## Al5InSb6 (P31m)
PBEsol0 results
energy of mixing from InSb and AlSb in the P63mc structure: 0.715 meV/atom